Calculated properties

In2Ga3AlN6 in P3m1 by PBE0 => calculated band gap 2.23 eV
SnSiO4 in I-4m2 by PBE => volume 11.6 Å³ per atom